Computed values

We ran revTPSS on PbSbO2I (Cmcm, #63) (remark: doubtful: it includes the strain energy of another functional's geometry) and found that its E_form is -1.22 eV per atom. When K4AgCl5 (I4, #79) is calculated with HSE06 hybrid DFT, the E_form is -1.77 eV per atom. We ran DFT (PBEsol) on MnB2TiO6 (R-3) and found that its E_form is -2.43 eV per atom. When Sc8Bi3SbS4 (Fmm2, #42) is calculated with r2SCAN meta-GGA, the E_form is -1.44 eV per atom.